At the PBE+D3(BJ) level, PbCu2PAs (P4mm, no. 99) (remark: doubtful: it includes the strain energy of another functional's geometry) shows a formation energy from the elements of 0.14 eV per atom. At the DFT-r2SCAN level, FeCo3 (C2/m) (remark: doubtful: it includes the strain energy of another functional's geometry) shows a formation energy from the elements of -0.03 eV per atom. At the DFT (LDA) level, Hf2Si3C3Sn2 (R3m, no. 160) shows a formation energy from the elements of 0.39 eV per atom. At the DFT-PBEsol level, TaNbCo6 (P4/mmm) shows a formation energy from the elements of -0.24 eV per atom. According to PBE+rVV10L, MnPt (P4/mmm) has a formation energy from the elements of -0.45 eV per atom. According to r2SCAN+D3(BJ)-ATM, SnGeSe4 (P-3m1) (remark: doubtful: it includes the strain energy of another functional's geometry) has a formation energy from the elements of -0.27 eV per atom. According to optB86b-vdW, ZrHfO4 (P2_1/c, no. 14) (remark: doubtful: it includes the strain energy of another functional's geometry) has a formation energy from the elements of -3.70 eV per atom. At the PET-MAD-S 1.6 (machine-learned potential) level, Na2CuSbI6 (P4/m, no. 83) shows a formation energy from the elements of -0.77 eV per atom. According to DFT (LDA), Zn8AgV3 (P4/mmm, no. 123) (remark: doubtful: it includes the strain energy of another functional's geometry) has a formation energy from the elements of 0.05 eV per atom. According to SevenNet-0 (machine-learned potential), CSiGe (Cm, no. 8) (remark: doubtful: it relaxed to a cell whose proportions differ from the given one's by over 8%) has a formation energy from the elements of 0.37 eV per atom. According to DFT-PBE, TaSbSe5 (Cmcm, no. 63) (remark: doubtful: it includes the strain energy of another functional's geometry) has a formation energy from the elements of 0.04 eV per atom. According to DFT-PBE, Ni6Mn6C (Fd-3m, no. 227) has a formation energy from the elements of 0.05 eV per atom. At the DFT-PBEsol level, Na3AlSiSe (Ima2) shows a formation energy from the elements of -0.39 eV per atom. At the DFT-PBE level, ZrTiGe2S8 (Immm) shows a formation energy from the elements of -0.63 eV per atom. According to DFT-PBE, CaGaGeH (P3m1) has a formation energy from the elements of -0.41 eV per atom. According to DFT-PBE, Pb4Te3S (Cmmm, no. 65) has a formation energy from the elements of -0.23 eV per atom. At the MACE-MPA-0 (machine-learned potential) level, Hg2SSe (P4/mmm, no. 123) (remark: doubtful: it includes the strain energy of another functional's geometry) shows a formation energy from the elements of -0.01 eV per atom. According to MACE-MPA-0 (machine-learned potential), ilmenite BiNaO3 (R-3, no. 148) has a formation energy from the elements of -1.33 eV per atom. According to DFT-PBEsol, AuAlSe2 (R3m) has a formation energy from the elements of -0.33 eV per atom. At the optB88-vdW level, HfZrN2 (P4/mmm, no. 123) shows a formation energy from the elements of -2.18 eV per atom. At the rSCAN level, Ga2PBr (R3m) (remark: doubtful: it includes the strain energy of another functional's geometry) shows a formation energy from the elements of -0.34 eV per atom. According to DFT-PBEsol, Ge3Sn (P-4m2, no. 115) has a formation energy from the elements of 0.04 eV per atom. According to DFT (LDA), Ni2PAsSe6 (Cm) (remark: doubtful: it includes the strain energy of another functional's geometry) has a formation energy from the elements of -0.13 eV per atom. According to SevenNet-l3i5 (machine-learned potential), Sn2SSe3 (P-3m1, no. 164) (remark: doubtful: it includes the strain energy of another functional's geometry) has a formation energy from the elements of -0.08 eV per atom.